anosovite-type tantalum(V) nitride, Na_i, with the pure elements as reservoirs by r2SCAN with HSE06 band edges (remark: a lower state may be missing; not checked against measurements) → formation energy with Fermi level in mid gap -1.50 eV, most stable charge with Fermi level in mid gap 1 e
zincblende zinc(II) selenide in F-43m, cubic, Mo_i, with the pure elements as reservoirs by r2SCAN with HSE06 band edges (remark: a lower state may be missing; not checked against measurements) → formation energy with Fermi level in mid gap 3.89 eV, most stable charge with Fermi level in mid gap 2 e